Crystal & Space group & Theory & Shear modulus [GPa] & Young's modulus [GPa] & observed \\
\hline
hexagonal Zr3Al3C5 & P6_3/mmc & r2SCAN meta-GGA & 166 & 392 & shear modulus = 157 GPa (ceramic), Young's modulus = 374 GPa (ceramic) \\
tetragonal ZnIn2SnP4 & I-4 & r2SCAN+rVV10 & 38 & 98 & - \\
tetragonal TiMo2 & I4/mmm & r2SCAN meta-GGA & 88 & 230 & - \\
Zr4BN2 & C2/m & r2SCAN meta-GGA & 113 & 278 & - \\
tetragonal In2AsTe & P4/mmm & r2SCAN+rVV10 & 35 & 89 & - \\
ZrTa3N6 & P21/m & r2SCAN meta-GGA & 175 & 445 & - \\
orthorhombic ErFeIr & Imma & r2SCAN meta-GGA & 67 & 177 & - \\
monoclinic Mg4SiS6 & Cc & r2SCAN meta-GGA & 21 & 54 & - \\
cubic CaCd3Se4 & P-43m & r2SCAN+rVV10 & 9 & 26 & - \\
tetragonal SrTi2Nb2O6 & P4/mmm & r2SCAN meta-GGA & 103 & 264 & - \\
BaIrSi & P4/nmm & r2SCAN+rVV10 & 25 & 62 & - \\
tetragonal Th5OsPt4 & I4/m & r2SCAN+rVV10 & 28 & 77 & - \\